According to DFT-PBE, orthorhombic ErV2SiC (space group Cmcm) has an atomic volume of 15.0 Å3/atom. According to DFT-PBE, triclinic cesium strontium chloride (space group P1) (on the lattice of CsSrBr3) has an average nearest-neighbor distance of 3.141 angstrom and a mean distance between the chlorine site and the 2 closest atoms of 3.017 angstrom. Measurements on unstrained TiO2 (anatase, I41/amd) find a smallest direct gap of 3.5 eV. At the GW (G0W0@PBE) level, cubic titania (space group Fd-3m) (+1.5% biaxial strain in the (001) plane) shows a theoretical smallest valence-to-conduction band gap at the same k-point of 5.591 eV. According to r²SCAN+D3(BJ), monoclinic WMo3S2Se6 (space group Cm) (-1.5% biaxial strain in the (100) plane) has a longest S bond length in the first coordination shell of 2.400 angstrom and an out-of-plane strain normal to (100) of 0.663 %.